We ran transition-state theory on rev-vdW-DF2//r²SCAN+rVV10 on MoO2Cl2 adsorbed on a full inhibitor layer of 1,2,4-triazole (bound by triazole + OH* → C2H2N3* + H2O; 3.4 per nm²), less one molecule per cell, on a-SiO₂ slab with 4.1 surface OH per nm² (1.45 nm² surface unit cell, gas-phase pressure of 10 Pa) (remark: not checked against measurements; one patch of a glass that a learned potential made; the slab has a lower form; with estimated vibrations) and found that its log10 of the equilibrium fractional coverage by the intact molecule, ignoring reactions (400 °C) is -6.6.